DFT results

trigonal ordered Sn₀.₅Si₀.₅C (P3m1), V_C⁰ defect (next to 1 Si), 32-atom supercell, referenced to the pure elements by RPBE (remark: doubtful: it includes the strain energy of another functional's geometry) => formation energy E_f 0.51 eV
triclinic ordered Si₀.₅Ge₁.₅N₂O (P1) by SevenNet-0 (machine-learned potential) => V/N 13.7 Å3/atom
BaSnTi2O6 (I4mm) by rSCAN => mh* (harmonic average over directions) 1.161 mₑ
MgSe2O5 (Pbcn), neutral Mg interstitial, 32-atom cell by PBE0 => calculated max. energy gap near EF 4.748 eV, calculated highest occupied to lowest unoccupied eigenvalue gap 4.748 eV